Calculated properties

rev-vdW-DF2 run on uncoated RuAl(110) substrate, ordered monolayer of the carboxylic acid C7H6O2 (R-COOH → RCOO* + ½ H2, R = phenyl), Γ = 3.99 molecules nm⁻², 2/cell (remark: this kind of calculation missed its lab check; r2SCAN+rVV10's magnetism here may be an artefact) finished: ML thickness (top atom of uncoated substrate to top atom of film, leaving out H) = 6.9 angstrom
PBE0-D3(BJ)/SMD//B3LYP-D4 run on H3PO4 attack on a Ge(OH)3-OGe(OH)3 cluster representing GeO2 with Ge–O bond rupture in aqueous medium, associative path, 1 extra explicit water, 1 M etchant (remark: this method missed its lab check) finished: Gibbs energy ΔG of the post-reactive complex relative to the reactants at infinite separation (25 °C) = -0.3 kJ mol⁻¹
rev-vdW-DF2 on r2SCAN+rVV10 geometries run on lone Cs atom on a free-standing 1H-MoS2 sheet, one layer thick, with Nb substituting for one Mo (remark: not checked against measurements) finished: ΔE‡ for passage through the sheet, relative to the landing site = 14.90 eV
PBEsol run on B4 ZnO, bromine substituting for oxygen, in the q = +1 charge state finished: d_Br–Zn (3 nearest Zn) = 2.42 angstrom, longitudinal force constant ΦL(Br–Zn) for the 3 Zn atoms nearest to Br = 4.1 eV/Å², Br–Zn distance (4th nearest Zn atom) = 2.48 angstrom, Br–Zn stretching force constant for the 4th nearest Zn atom = 3.1 eV/Å²
ωB97M-V//ωB97X-D3(BJ) run on the gas-phase reaction MoH2Cp2 + SiH(OSiH3)3 → MoH(Si(OSiH3)3)Cp2 + H2, second reactant: a molecular model of a hydride; surface modeled: silica finished: Eckart tunnelling factor κ at 100 °C for the highest TS = 1.1, Eckart tunnelling factor κ at 200 °C for the highest TS = 1.1, Eckart tunnelling factor κ at 300 °C for the highest TS = 1.1, Eckart tunnelling factor κ at 400 °C for the highest TS = 1
HSE06 on r2SCAN+rVV10 geometries run on wurtzite GaN with Li on 2.08% of the cation sites and Hf on 4.17% of the cation sites, stress-free, one quasi-random Ga45Hf2LiN48 cell, uniform polarization reversal through the layered hexagonal structure finished: calculated band gap (at the transition state) = 2.62 eV
r2SCAN on r2SCAN+rVV10 geometries run on vitreous WO3, reaction W-O + H2 → W-H + H-O of one molecule with one W-O bond, at a typical 1.69 Å W–O bond, attacked W bonded to 5 O, leaving O bonded to 1 W (remark: barely checked against measurements; a learned potential made the glass; its cells are open ones, with large voids; probably about 0.2 eV too low, to judge by coupled cluster on molecules; the search is unsure in glasses with a metal; reducing the cations instead may be far more favourable; the attacked bond doesn't fully break) finished: E(TS) − E(free molecule) − E(empty glass) = 1.85 eV, activation energy relative to the molecule's lowest-energy state next to the bond = 1.82 eV
r2SCAN run on cubic MgO (space group Fm-3m), aluminum–nitrogen complex (Al_{Mg}–N_{O}), in the q = 0 charge state finished: ⟨q_Bader⟩ over 4 O atoms at 2.3 Å from the defect centre = -1.69 e, ⟨q_Bader⟩ over 4 Mg atoms at 2.3 Å from the defect centre = 1.66 e, Bader charge of one O atom 3.0 Å from the defect center = -1.68 e, Bader charge of one Mg atom 3.1 Å from the defect center = 1.66 e, ⟨q_Bader⟩ over 4 Mg atoms at 3.2 Å from the defect centre = 1.67 e
LDA run on a 6-layer stack of WSe2 in AbA BcB AbA CaC AbA BcB stacking, sites lettered from the bottom, anions in capitals (remark: not checked against measurements) finished: site-averaged electrostatic potential difference φ_2 − φ_1 (layers indexed bottom to top) = -49.7 mV, site-averaged electrostatic potential difference φ_3 − φ_2 (layers indexed bottom to top) = 62.6 mV, site-averaged electrostatic potential difference φ_4 − φ_3 (layers indexed bottom to top) = 63.5 mV, site-averaged electrostatic potential difference φ_5 − φ_4 (layers indexed bottom to top) = -63.7 mV, site-averaged electrostatic potential difference φ_6 − φ_5 (layers indexed bottom to top) = -78.2 mV
transition-state theory on RPBE//r2SCAN+rVV10 run on otherwise clean Si(001)-2×1 with its in-plane lattice constant strained by −1.5%, reaction SiH2Cl* → SiH2* + Cl* (decomposition of an adsorbed fragment; the group's Cl moves to a surface Si atom that is three or more bonds from its site, and its Si atom bonds to a surface Si atom that is two bonds from its site) at the two atoms of one dimer (Si-SiH2Cl and Si-Cl), slab model with a 2.29 nm² lateral cell (remark: r2SCAN+rVV10 missed its lab check on barriers; a state with two lone dangling bonds may have a lower, spin-polarized form; the reference surface relaxed to a lower form) finished: log10 k (k in s⁻¹) at 400 °C = 6.9, log10 k (k in s⁻¹) at 600 °C = 8.0, log10 k (k in s⁻¹) at 800 °C = 8.7, log10 k (k in s⁻¹) at 1000 °C = 9.1
r2SCAN run on a-In–Ga–Zn–O with cation ratio In:Ga:Zn = 1:4:1, O atom (neighbours Ga at 1.82 Å (which has 4 O), Ga at 1.85 Å (4 O), Zn at 2.02 Å (5 O)), defect-free, melt-quenched sample 6 (remark: not checked against measurements; a learned potential made the glass) finished: O 1s binding energy shift in the initial-state approximation, relative to the O mean in the pristine film = -0.38 eV
rev-vdW-DF2 run on pristine (110) surface of rutile SnO2, ordered monolayer of the carboxylic acid C8H8O2 (R-COOH → RCOO* + H*, R = benzyl, H* on a surface anion), Γ = 4.66 molecules nm⁻², 2/cell (remark: this kind of calculation missed its lab check; sensitive to the slab's thickness; not every molecule is bonded to the surface; protons moved, so the layer isn't quite the equation's product) finished: ML thickness (top atom of uncoated substrate to top atom of film, leaving out H) = 6.7 angstrom
RPBE ΔSCF on r2SCAN+rVV10 geometries run on clean Rh(111), N atom (in C8H24N4Ta; bonded to 2 C and Ta, and to Rh of the surface; one of 2 alike) of reacted Ta(NMe2)5 (split into C8H24N4Ta (on Rh) and C2H6N (on Rh)), surface coverage 1.01 nm⁻² (remark: not checked against measurements; other products may be lower) finished: core-level N 1s binding-energy shift (relative to N bonded to 2 C and Ta in gaseous Ta(NMe2)5, a mean over 5 such atoms, after adding the adsorbate-free surface's work function) = 0.54 eV
rev-vdW-DF2 on r2SCAN+rVV10 geometries run on vitreous InGaZnO4, reaction Zn-O + NH3 → Zn-NH2 + H-O of one molecule with one Zn-O bond, for one 2.01 Å bond taken as typical, with O (coordinated to 2 Zn and 2 In, at 107°, 118° and 127° to the bond) displaced from the attacked Zn (4-fold coordinated by O) (remark: the same calculation in r2SCAN+rVV10 missed its lab check on reaction energies; a learned potential made the glass; other bonds change too; the search is unsure in glasses with a metal; the molecule falls apart with next to no barrier) finished: product-state energy with the free molecule plus empty glass as the zero of energy (negative = more stable) = 1.68 eV
TASK run on O vacancy plus H close to the interface between Al2O3 and the (0001) face of GaN, N-face (000-1) GaN/a-Al2O3 interface 2, 1.1 Å into the Al2O3 (remark: one site in one model; the passivant doesn't stay bonded at the defect; includes a wider rearrangement of the stack; its depth differs with its charge; the same calculation in HSE06 missed its lab check) finished: Et − Ev (+1/-1), GaN = 2.91 eV
LAK on r2SCAN geometries run on a-In–Ga–Zn–O with cation ratio In:Ga:Zn = 1:3:2, O atom (bonded to 1 In, 2 Ga and 1 Zn; 3.80 Å from the defect) at interstitial H (charge +1; as a hydroxyl; nearest metals Ga at 2.4 Å, Ga at 2.5 Å, Ga at 2.5 Å, Zn at 2.6 Å and In at 3.1 Å) (remark: such values missed their lab check; a learned potential made the glass) finished: nuclear quadrupole coupling constant C_Q of ¹⁷O = -2.29 MHz
r2SCAN+rVV10 run on α-quartz SiO2(0001) with 9.7 F per nm², etch step (*O)SiF3 + F(g) → *O• + SiF4(g) (F• breaking the last Si-O back bond, from the Si side; once the site has reacted with 1 HF), 1.44 nm² cell finished: Bader charge on the reacting O atom in the transition state = -1.63 e, Bader charge on the reacting Si atom in the transition state = 3.40 e, Bader charge on the reacting F atom in the transition state = -0.27 e
PBEsol (partly with r2SCAN force constants) + T-matrix and Boltzmann transport run on 4H-SiC (space group P63mc), silver substituting for silicon, polytype 4H, Si h-site, defect charge -1, spin 2S = 2, no carrier-phonon scattering, N_def = 1×10²⁰ cm⁻³ (remark: the same calculation in r2SCAN missed its lab check on dopants that give free carriers; the defect's scattering is probably a little low; leaves out scattering by the defect's spin or reorientation; may not be converged in the phonon mesh; rough, as its electronic state depends on the k-points; the force constants are rough; sensitive to a small gap between the defect's levels) finished: κ_lat perpendicular to c at 300 K = 115 W m⁻¹ K⁻¹, κph(300 K) along c = 106 W m⁻¹ K⁻¹
HSE06 run on wurtzite GaN (space group P63mc), Cd on Ga's site next to P on N's site, charge 0, spin 1/2, about Cs symmetry, nucleus: Ga with 3 N at 1.92 to 1.94 Å and 1 P at 2.22 Å, 2.22 Å from the atom with the most spin, mean of 2 alike (remark: the isotropic part lacks core polarization) finished: isotropic hf interaction constant a of ⁶⁹Ga = -52.9 MHz, b(⁶⁹Ga) (axial hf term, A∥ = a + 2b) = 1.66 MHz
HISS run on In substituting for Hf near the a-HfO2/a-InGa3Zn2O8 interface, distance to interface 2 = 5.7 Å, in a-HfO2, O coordination number 7 (remark: one site in one model; includes a wider rearrangement of the stack; involves a charge at which the stack's own anions bond to each other; not converged with the cell's size; the same calculation in HSE06 missed its lab check) finished: U_eff (q = 0) = -1.27 eV
HISS run on Si monovacancy near the interface between Al2O3 and Si(001), 0.2 Å into the Si from interface 1, the upper (001) face of Si against Al2O3, at a site bonded to 2 O + 2 Si, Fermi level at the VBM of Si, against Si (remark: one site in one model; includes a wider rearrangement of the stack; the carrier is trapped on other atoms nearby; its rebonding leaves an atom further out short of a bond; not checked against measurements) finished: E_form(q = -2) = 4.96 eV
HSE06 on r2SCAN geometries run on amorphous In-Zn-O with In:Zn = 1:5, O atom (of a hydroxyl; neighbours Zn at 2.04 Å (which has 4 O), Zn at 2.05 Å (4 O), In at 2.14 Å (5 O); H at 0.979 Å; 0.98 Å from the defect) at interstitial H (charge +1; as a hydroxyl; nearest metals In at 2.5 Å, Zn at 2.5 Å, Zn at 2.6 Å, Zn at 2.8 Å and Zn at 2.8 Å) (remark: such values missed their lab check; a learned potential made the glass; includes a lasting rearrangement of the glass) finished: nuclear quadrupole coupling constant C_Q of ¹⁷O = -5.25 MHz, quadrupolar asymmetry = 0.67
optB86b-vdW run on a parallel bilayer of CdI2-type ZnBr2 on SnS2 midway between AbC AbC and AbC BcA stacking, sites lettered from the bottom, anions in capitals, strained to a common lattice (remark: not checked against measurements; sensitive to the choice of valence shells) finished: E − E(AbC AbC) = 16.18 meV per unit cell, spacing of the atomic planes bounding the van der Waals gap = 3.256 angstrom
r2SCAN run on amorphous-phase In2O3, In atom (bonded to 5 O; 3.64 Å from the defect) at an O vacancy holding one H (charge +1; as H on metal; the missing O was bonded to 4 In; nearest metals In at 2.0 Å, In at 2.1 Å, In at 2.2 Å, In at 2.9 Å and In at 3.5 Å) (remark: not checked against measurements; a learned potential made the glass; without the cell's charged background, about 0.2 eV higher per unit of positive charge; with the core hole its sign may differ) finished: In 1s binding energy shift in the initial-state approximation, relative to the In mean in the pristine film = -0.08 eV, In 1s binding energy shift without final-state effects, relative to the same atom in the absence of the defect = 0.01 eV
LDA run on polar orthorhombic (space group No. 29) Hf0.5Zr0.5O2 co-substituted with Al (3.12% of cation sites) and Gd (3.12% of cation sites) plus compensating O-site vacancies (1.56% of O sites), zero stress, single Hf15Zr15AlGdO63 SQS, homogeneous polarization switching via Pbcm, O ions crossing the cation planes (remark: not checked against measurements) finished: ferroelectric switching energy barrier = 129.1 meV per formula unit, energy of the switched state relative to the initial state, with the dopant sites unchanged = -0.2 meV per formula unit, half the switched polarization along c = 69.3 μC/cm²
ωB97M-V//r2SCAN+rVV10 run on HfO2(001) (monoclinic phase, bare surface), etch step *HfF2 + HF(g) → *HfF2-F + H (on 1 O), where F is shared with Hf (HF splitting its H-F bond; once the site has reacted with 2 HF), periodic surface cell, 1.06 nm² in area (remark: not checked against measurements; a barrierless path may exist; a higher saddle may lie on the way; a lower path may exist; the product is barely a minimum; the saddle covers only a later part of the step; the saddle covers only part of the step; the saddle may be that of another motion; the surface is metastable, as it has a lower form) finished: transition-state energy relative to the final state, ETS − EFS = 0.00 eV
r2SCAN + harmonic transition-state theory run on oxygen vacancy (V_O) close to the interface between amorphous La2O3 and amorphous SiO2, 1.2 Å into the amorphous SiO2 from interface 1, total charge 0, reaction: Si-Si + H2O → Si-OH + H-Si (remark: one path at one site in one model; a route with other bond changes is lower; the reactants have a lower arrangement; only H's modes are counted; no tunnelling; not checked against measurements) finished: deuterium kinetic isotope effect (kH/kD) on the forward rate constant at 125 °C = 4.8, deuterium kinetic isotope effect (kH/kD) on the forward rate constant at 400 °C = 2.7
RPBE run on Ti substituting for Si at the coincidence interface of tetragonal MoSi2(110) with Si-terminated 3C-SiC(111), one solute atom per 0.71 nm², matched at 4:9 surface cells, rotated by 0.1°, SiC strained by -2% and -2.3% (remark: not checked against measurements; an idealized interface, with no sites tried inside the SiC) finished: segregation energy at the most stable site, relative to a substitutional site in bulk MoSi2 (negative = favorable segregation) = -1.94 eV
LAK on r2SCAN geometries run on amorphous Ga-Zn-O with Ga:Zn = 2:1, O atom (bonded to 2 Ga and 1 Zn; 2.72 Å from the defect) at interstitial H (charge +1; as a hydroxyl; nearest metals Ga at 2.5 Å, Ga at 2.6 Å, Ga at 2.7 Å, Zn at 2.9 Å and Ga at 2.9 Å) (remark: such values missed their lab check; a learned potential made the glass; includes a lasting rearrangement of the glass) finished: nuclear quadrupole coupling constant C_Q of ¹⁷O = 5.16 MHz
HSE06 on r2SCAN geometries run on amorphous Ga-Zn-O with Ga:Zn = 1:5, Zn atom (bonded to 4 O; 3.17 Å from the defect) at an O vacancy (charge +2; the missing O was bonded to 1 Ga and 2 Zn; nearest metals Ga at 1.8 Å, Zn at 2.1 Å, Zn at 2.5 Å, Zn at 3.2 Å and Zn at 3.6 Å) (remark: such values missed their lab check; a learned potential made the glass) finished: ⁶⁷Zn quadrupole coupling constant (C_Q) = -24.4 MHz
rev-vdW-DF2 run on gaseous Ru(C5Me5)(C5H7N2) (C5H7N2 has SMILES Cc1cc(C)[n-]n1), from the crystal with space group P212121, 4 formula units per primitive cell finished: minimum harmonic wave number = 12 1/cm
r2SCAN on r2SCAN+rVV10 geometries run on amorphous Si4O5N2, reaction Si-N + H2 → Si-H + H-N of one molecule with one Si-N bond, at one 1.74 Å bond picked as typical, with the attacked Si bonded to 2 O and 2 N, and the leaving N to 3 Si at angles of 115° and 126° to the bond (remark: the same calculation in r2SCAN+rVV10 missed its lab check on reaction energies; a learned potential made the glass) finished: product-state energy with the free molecule plus empty glass as the zero of energy (negative = more stable) = 0.95 eV